DFT results

compound; symmetry; method; result
Zn2CuMgBa2; Ibam; DFT (r2SCAN); "maximum ρλ over the transport axes 37.5 ×10⁻¹⁶ Ω m²; charge-current spin polarization Pj -10 %"
Ni2Y5Sb; I4/mcm; DFT (r2SCAN); maximum ρλ over the transport axes 30.4 ×10⁻¹⁶ Ω m²
TaCo2B2; Cmc21; DFT (r2SCAN); maximum ρλ over the transport axes 16.1 ×10⁻¹⁶ Ω m²
Co5WSc2B2; P4/mbm; DFT (r2SCAN); "maximum ρλ over the transport axes 48.1 ×10⁻¹⁶ Ω m²; charge-current spin polarization Pj 82 %"
LaHfAs2; R-3m; DFT (r2SCAN); maximum ρλ over the transport axes 18.1 ×10⁻¹⁶ Ω m²
In4RhMg; I4/mcm; DFT (r2SCAN); maximum ρλ over the transport axes 18.3 ×10⁻¹⁶ Ω m²
Co2Zr4AsP; Pm; DFT (r2SCAN); maximum ρλ over the transport axes 31.0 ×10⁻¹⁶ Ω m²
Mg2Ir2Zn3; C2/m; DFT (r2SCAN); maximum ρλ over the transport axes 21.9 ×10⁻¹⁶ Ω m²
Zr4LaSe8; R-3m; r2SCAN+rVV10; maximum ρλ over the transport axes 177 ×10⁻¹⁶ Ω m²
Cu3Cr4Te8; Imm2; DFT (r2SCAN); "maximum ρλ over the transport axes 50.6 ×10⁻¹⁶ Ω m²; charge-current spin polarization Pj 34 %"
AlGaPd2Ti2; P-6m2; DFT (r2SCAN); maximum ρλ over the transport axes 24.2 ×10⁻¹⁶ Ω m²
Al2Ir2NiFeV2; P-4m2; DFT (r2SCAN); "maximum ρλ over the transport axes 22.0 ×10⁻¹⁶ Ω m²; charge-current spin polarization Pj 3 %"
Ti3BBi; Cmcm; DFT (r2SCAN); maximum ρλ over the transport axes 21.1 ×10⁻¹⁶ Ω m²
AlLaSi; P-6m2; DFT (r2SCAN); maximum ρλ over the transport axes 49.5 ×10⁻¹⁶ Ω m²
Rh3Fe3Si2; R3m; DFT (r2SCAN); "maximum ρλ over the transport axes 20.3 ×10⁻¹⁶ Ω m²; charge-current spin polarization Pj 95 %"
RbLuCuTe3; Cmcm; r2SCAN+rVV10; maximum ρλ over the transport axes 350 ×10⁻¹⁶ Ω m²
Fe3MnNb2; P63/mmc; DFT (r2SCAN); "maximum ρλ over the transport axes 30.1 ×10⁻¹⁶ Ω m²; charge-current spin polarization Pj -12 %"
LaMnSi2; Cmcm; DFT (r2SCAN); maximum ρλ over the transport axes 55.2 ×10⁻¹⁶ Ω m²
La6FeNiIn2; I4mm; DFT (r2SCAN); maximum ρλ over the transport axes 16.1 ×10⁻¹⁶ Ω m²
Ir2SnSi2; I4/mmm; DFT (r2SCAN); maximum ρλ over the transport axes 24.7 ×10⁻¹⁶ Ω m²
PdSc3O; I4/mcm; DFT (r2SCAN); maximum ρλ over the transport axes 16.4 ×10⁻¹⁶ Ω m²
PtRhRuNb; Pmmm; DFT (r2SCAN); maximum ρλ over the transport axes 12.2 ×10⁻¹⁶ Ω m²
Pt2ZnIn; P4/mmm; DFT (r2SCAN); maximum ρλ over the transport axes 13.7 ×10⁻¹⁶ Ω m²
Au3Ta; Pmmn; DFT (r2SCAN); maximum ρλ over the transport axes 32.5 ×10⁻¹⁶ Ω m²
Nb6Ta2Ti; C2/m; DFT (r2SCAN); maximum ρλ over the transport axes 7.66 ×10⁻¹⁶ Ω m²
Cu2RuSc8; C2/m; DFT (r2SCAN); maximum ρλ over the transport axes 82.3 ×10⁻¹⁶ Ω m²
Y2ScAl3; P4/mmm; DFT (r2SCAN); maximum ρλ over the transport axes 27.8 ×10⁻¹⁶ Ω m²
CdAuCa; Pnma; DFT (r2SCAN); maximum ρλ over the transport axes 19.4 ×10⁻¹⁶ Ω m²
Al8AuRh2; C2/m; DFT (r2SCAN); maximum ρλ over the transport axes 37.5 ×10⁻¹⁶ Ω m²
Zn6CuTi; Amm2; DFT (r2SCAN); maximum ρλ over the transport axes 21.8 ×10⁻¹⁶ Ω m²
Y2Al3Sn4; Cmce; DFT (r2SCAN); maximum ρλ over the transport axes 107 ×10⁻¹⁶ Ω m²
Pt2NiCr; P4/mmm; DFT (r2SCAN); "maximum ρλ over the transport axes 8.74 ×10⁻¹⁶ Ω m²; charge-current spin polarization Pj 23 %"